Q: What does HSE06 + one-dimensional multiphonon theory give for V<sub>Sb</sub> in zinc-blende GaSb (spin-polarized, total moment 1 μB at charge state 0 and 0 μB at charge state -1) (remark: one charge is never the lowest (negative U); the same atoms are lower as another defect; one vibration describes it poorly; from an extrapolated curve; near or past the s-wave limit, so it only shows fast capture; such values missed their lab check badly, and real capture can be far faster)?
A: The direct multiphonon capture cross-section at 300 K (hole capture at charge -1) is 2.8e-13 cm², the direct multiphonon capture cross-section at 150 K (hole capture at charge -1) is 6.5e-13 cm², the direct multiphonon capture cross-section at 450 K (hole capture at charge -1) is 1.6e-13 cm², the direct multiphonon capture coefficient at 300 K (hole capture at charge -1) is 4.8e-06 cm³/s and the activation energy of the capture cross-section near 300 K (hole capture at charge -1) is -0.03 eV.

Task: estimate the dielectric-dependent r²SCAN hybrid on r²SCAN geometries result for interstitial Zn at the Frank partial of vacancy type in Si in #227 (Burgers vector 1/3⟨111⟩, line along ⟨110⟩, fault plane (111), core structure: 5/7 ring, with every atom fourfold, one defect per 15.4 Å of line) (remark: the same calculation in r2SCAN missed its lab check).
Answer: binding energy to the dislocation (positive if they attract, Fermi level at mid-gap, charge 0 at the core and +1 in the bulk) 1.46 eV

Task: estimate the r2SCAN result for a Si dangling bond (backed by three N) with the Si replaced by As, near the interface of Si<sub>3</sub>N<sub>4</sub> on the polar faces of GaN (interface 2, GaN (000-1) (N face)/amorphous Si<sub>3</sub>N<sub>4</sub>, d = 1.0 Å into the Si<sub>3</sub>N<sub>4</sub>) (remark: one site in one model; not checked against measurements).
Answer: passivation reaction energy (negative if exothermic) exchanging atoms with grey As and Si (Fermi level at mid-gap of GaN) 2.39 eV

Q: What does HISS give for C on O's site with added H near the interface of amorphous Al2O3 on amorphous InGaZnO4 (3.5 Å into the amorphous InGaZnO4 from interface 2) (remark: one site in one model; includes a wider rearrangement of the stack; an unsure charge correction; the passivant doesn't stay bonded at the defect; not checked against measurements)?
A: The passivation reaction energy (negative if exothermic) exchanging atoms with H2 molecules (Fermi level at mid-gap of amorphous InGaZnO4) is -1.48 eV.

Q: What does r²SCAN+rVV10 give for the band of the Si-O stretch of OH bonded to Si (mixed with the motion of the slab's own bonds; bend of OH bonded to Si; 6 modes per cell) at the reacting site after the step O-SiMe3* + WF6 → O-WF5* + SiMe3F (earlier: SiMe3(NMe2) binds at O-H and loses NMe2 as HNMe2) on hydroxylated α-cristobalite SiO<sub>2</sub>(101) (single silanols, 4.9 OH/nm²) (1.6 nm² per periodic cell) (remark: such values missed their lab check in r2SCAN+rVV10; the product may have lower forms)?
A: The harmonic wavenumber of the band's lowest mode is 946 cm-1 and the harmonic wavenumber of the band's highest mode is 990 cm-1.

Q: What does HSE06 give for Tc<sub>C</sub> in C in #227 (charge +1, spin 1, about Td symmetry, nucleus: C with 4 C at 1.52 to 1.55 Å, 3.93 Å from the atom with the most spin, mean of 12 alike)?
A: The principal ¹³C hyperfine value (smallest in size) is 0.60 MHz, the principal ¹³C hyperfine value (middle in size) is 0.69 MHz, the principal ¹³C hyperfine value (largest in size) is 2.00 MHz and the core-polarization part of the isotropic ¹³C hyperfine coupling is -0.13 MHz.

Q: What does r²SCAN on HSE06 geometries give for a Cu substitutional on B in cubic boron nitride (charge 0, spin 1, about C2v symmetry, nucleus: Cu with 4 N at 1.79 to 1.82 Å, part of the defect and with the most spin) (remark: not checked against measurements)?
A: The quadrupole coupling eQVzz/h of ⁶³Cu is -77.7 MHz.

Task: estimate the HSE06 result for H interstitial near the o-HfO<sub>2</sub>(100)/a-Al<sub>2</sub>O<sub>3</sub> interface (amorphous Al<sub>2</sub>O<sub>3</sub> layer, 3.5 Å away from interface 1, bonded to 1 oxygen when the charge is +1 and to 2 aluminum when it is -1) (remark: one site in one model; a metastable level; this method missed its lab check).
Answer: transition level above valence band of orthorhombic HfO2 (0/-1) 2.47 eV, transition level below conduction band of orthorhombic HfO2 (0/-1) 3.56 eV, transition level above valence band of amorphous Al2O3 (0/-1) 2.04 eV and transition level below conduction band of amorphous Al2O3 (0/-1) 3.40 eV

Q: What does HSE06-D3(BJ) on r²SCAN+rVV10 geometries give for one Br atom on free-standing graphene with a divacancy whose 4 rim atoms each carry one H (remark: r2SCAN+rVV10 missed the one such barrier measured; the atom probably desorbs more easily than it passes; partly strain, at r2SCAN+rVV10's lattice constant)?
A: The barrier to pass through the sheet from where it lands is 4.63 eV.

Q: What does harmonic transition-state theory on rev-vdW-DF2 give for SiH<sub>2</sub>Cl<sub>2</sub>* dissociation to SiHCl<sub>2</sub>* + H* on the (111) face of Si-terminated NiSi<sub>2</sub> carrying 1.7 PF<sub>3</sub> per nm² (slab cell with a surface area of 1.15 nm²) (remark: this method missed its lab check on clean surfaces' barriers)?
A: The log10 of the reaction probability per collision from the gas (300 °C, if the layer doesn't block it) is -3.9.

Task: estimate the HSE06 result for W<sub>Al</sub> in w-AlN (charge 0, spin 3/2, about Cs symmetry, nucleus: N with 3 Al at 1.86 to 1.88 Å and 1 W at 2.18 Å, 2.18 Å from the atom with the most spin) (remark: the ground state is unsure).
Answer: net p spin on the atom (in its PAW sphere) 0.058 electrons

Task: estimate the PBE0-D3(BJ)//ωB97X-D3(BJ) result for Si(CH<sub>3</sub>)<sub>4</sub> + GeH<sub>2</sub> → CH<sub>3</sub>GeH<sub>2</sub>Si(CH<sub>3</sub>)<sub>2</sub>CH<sub>3</sub> (insertion, gas phase).
Answer: reaction enthalpy at 298 K -167.3 kJ/mol

Q: What does r²SCAN on HSE06 geometries give for La on Al's site next to Zr on Al's site in α-Al2O3 in R-3c (charge -1, spin 1, about C1 symmetry, nucleus: O with 3 Al at 1.82 to 2.02 Å and 1 La at 2.42 Å, 3.35 Å from the atom with the most spin)?
A: The quadrupole coupling eQVzz/h of ¹⁷O is 3.25 MHz and the net spin on the atom (in its Voronoi cell) is 0.046 electrons.

Task: estimate the r²SCAN+rVV10 on rev-vdW-DF2 geometries result for an ordered monolayer of the thiol C4H10S (R-SH → RS* + ½ H2, R = butyl) on (111) face of bare palladium (areal density 4.36 nm⁻², 2-molecule supercell) (remark: not checked against measurements; r2SCAN+rVV10's magnetism here may be an artefact).
Answer: reaction energy per molecule (from the uncoated surface and the gas, negative if favourable) -2.00 eV and work function of the uncoated surface 5.34 eV

Task: estimate the r2SCAN result for chlorine trapped by the titanium vacancy in Ti<sub>2</sub>CN in #141 (remark: not checked against measurements; the lowest interstitial has a host atom off its site, which may take a high barrier to reach; in the undisturbed crystal it would dissolve less, bind to vacancies much more strongly and perhaps move faster; the small cell strains the interstitial, raising its energy).
Answer: log10 of the vacancies per host atom needed to trap half of the Cl (100 °C) -76.1, log10 of the vacancies per host atom needed to trap half of the Cl (400 °C) -42.2 and log10 of the vacancies per host atom needed to trap half of the Cl (800 °C) -26.4

Task: estimate the r2SCAN result for a Ga atom (bonded to 4 O; 3.96 Å from the defect) at an O vacancy holding one H (charge +1; as H on metal; the missing O was bonded to 1 In and 2 Ga; nearest metals Ga at 1.6 Å, In at 2.2 Å, Ga at 2.8 Å, In at 3.4 Å and Ga at 3.6 Å) in amorphous oxide of In and Ga in the atomic ratio 1:1 (remark: such values missed their lab check; a learned potential made the glass; includes a lasting rearrangement of the glass).
Answer: quadrupole coupling C_Q of ⁷¹Ga -11.9 MHz and field-gradient asymmetry η 0.59

Q: What does HSE06-D3(BJ)//r²SCAN+rVV10 give for the ligand transfer O* + COF2 → O-COF* + F*, which hands F to a top Y atom (originally bonded to 5 O) on adsorbate-free Y<sub>2</sub>O<sub>3</sub>(111) (bixbyite) (1.94 nm² slab cell) (remark: not checked against measurements)?
A: The adsorption energy before reaction (negative if bound) is -2.24 eV and the reaction energy (from the separated reactants to the product) is -2.87 eV.

Q: What does DD-r²SCAN give for Cr<sub>La</sub> in A-La<sub>2</sub>O<sub>3</sub> (spin-polarized, total moment 5 μB at charge state -2 and 4 μB at charge state -3) (remark: one charge is never the lowest (negative U); the spin is unsure; it has rearranged away from the named sites)?
A: The transition level above valence band (-2/-3) is 5.30 eV and the transition level below conduction band (-2/-3) is 0.74 eV.

Q: What does HSE06 give for a Si vacancy near the interface of a HfO<sub>2</sub>/SiO<sub>2</sub> stack on Si(110) (4.4 Å into the silicon beneath its SiO<sub>2</sub>-covered top (110) surface (interface 1), position bonded to 4 Si) (remark: one site in one model; one charge is only metastable; a nearby site is lower; a lower state of another sort isn't counted; this method missed its lab check)?
A: The vertical level above valence band of Si (charge +2 to +1) is 0.10 eV, the relaxation energy after the vertical transition (charge +2 to +1) is 0.26 eV, the vertical level above valence band of Si (charge +1 to +2) is -0.41 eV, the relaxation energy after the vertical transition (charge +1 to +2) is 0.26 eV and the mass-weighted displacement ΔQ between the charge states (+2/+1) is 2.6 amu^½ Å.

Task: estimate the PBEsol ΔSCF on HSE06 geometries result for an O atom (bonded to 3 Al at 1.75 to 1.96 Å; 2.3 Å from the defect's centre; 5.4 Å into the amorphous Al2O3 from the other interface) at an O vacancy (charge +2; 5.2 Å into the amorphous Al2O3 from the interface) in a stack of amorphous Al<sub>2</sub>O<sub>3</sub> on an amorphous InGa<sub>3</sub>Zn<sub>2</sub>O<sub>8</sub> substrate (remark: atoms' shifts narrowly missed their lab check; one small model of the interface).
Answer: core-level O 1s binding-energy shift (relative to the mean line inside the amorphous Al2O3 without the defect) 0.82 eV, initial-state part of the O 1s shift (relative to the mean line inside the amorphous Al2O3 without the defect) 0.87 eV and final-state (screening) part of the O 1s shift (relative to the mean line inside the amorphous Al2O3 without the defect) -0.05 eV

Q: What does r²SCAN ΔSCF on HSE06 geometries give for a Ga atom (bonded to 1 H at 1.64 Å and 3 N at 1.94 to 1.97 Å; bonded to the added H; 0.9 Å into the GaN from the interface at the Ga face (0001) of GaN) at an O vacancy with added 2 H (charge 0; 0.7 Å into the amorphous Al2O3 from the interface at the Ga face (0001) of GaN) in a stack of Al2O3 on GaN(0001) (remark: atoms' shifts narrowly missed their lab check; one small model of the interface; the glass has partly ordered)?
A: The core-level Ga 2p binding-energy shift (relative to the same atom without the defect) is 0.04 eV.

Task: estimate the r2SCAN result for Pt interstitial in a-Si<sub>3</sub>N<sub>4</sub> (q = +2, average of the lowest-energy sites of the cells) (remark: this method missed its lab check; a learned potential made the glass; the guest binds to a flaw of the glass in some cells).
Answer: distance from Pt to its nearest atom 1.99 Å

Q: What does harmonic transition-state theory on rev-vdW-DF2 give for the reaction RuF5* + AlH2* → RuF4* + AlH2F* on Al/Ru-terminated RuAl(110) (remark: this method missed its lab check on barriers; the saddle has no imaginary mode on a rigid slab)?
A: The log10 of the backward rate constant in s⁻¹ (300 °C, per site at unit coverages) is -9.5.

Q: What does HSE06 give for Ru<sub>Zr</sub> in monoclinic ZrO<sub>2</sub> (spin-3/2 center with charge +1 and roughly C1 symmetry)?
A: The net spin on all the O atoms is 0.81 electrons, the net spin on all the Ru atoms is 2.15 electrons and the net spin on all the Zr atoms is 0.03 electrons.